Simulation summary

Crystal & Case & Theory & Remark & Result \\
\hline
CH3CH2CH* on Ru(10-11) & - & rev-vdW-DF2 & some starts fell apart, so it may be short-lived & Bader charge on the adsorbate (net) -0.36 e; adsorption-induced work function change at a coverage of one adsorbate per 0.93 nm² -0.52 eV; top harmonic vibrational frequency of the adsorbed species 3013 cm^-1 \\
cyclo-CH(O)CHCHCHCHCH adsorbed on Mo(110) & - & rev-vdW-DF2 & - & Bader charge on the adsorbate (net) -1.64 e; adsorption-induced work function change at a coverage of one adsorbate per 1.12 nm² -0.68 eV; top harmonic vibrational frequency of the adsorbed species 3056 cm^-1 \\
CHCCCHCHC* on Rh(211) & - & rev-vdW-DF2 & - & Bader charge on the adsorbate (net) -0.82 e; adsorption-induced work function change at a coverage of one adsorbate per 1.07 nm² -0.57 eV; top harmonic vibrational frequency of the adsorbed species 3077 cm^-1 \\
MoCl5 on amorphous SiO2 with 4.1 OH/nm² & coverage 0.69 × 10¹⁴ cm⁻², molecular state & r2SCAN+rVV10 & one small patch, and a learned potential made the glass; the surface is metastable, as it has a lower form & Bader charge on the adsorbate (net, positive for electron loss) -0.04 e; adsorbate-induced shift of the vacuum level 0.16 eV; modulus of the adsorbate's Hirshfeld-projected spin magnetic moment 0.97 Bohr magnetons \\